r2SCAN+D4 run on Ga4TeSe3 (P-3m1, no. 164), P-3m1 order with 0% unlike pairs (remark: doubtful: it includes the strain energy of another functional's geometry) finished: energy measured from that of the P-3m1 ordering with an unlike-pair fraction of 17% = -0.144 meV per atom